## Mg-doped tetragonal (P42/nmc) Hf0.25Zr0.75O2 with Mg on 3.12% of cation sites and compensating vacancies on 1.56% of O sites, zero stress, one Zr24Hf7MgO63 special quasirandom structure (SQS)
r2SCAN+rVV10 results
average dynamical charge of Mg, Born (transverse): 2.31 e
average dynamical charge of Zr, Born (transverse): 5.39 e
average dynamical charge of Hf, Born (transverse): 5.30 e
average dynamical charge of O, Born (transverse): -2.68 e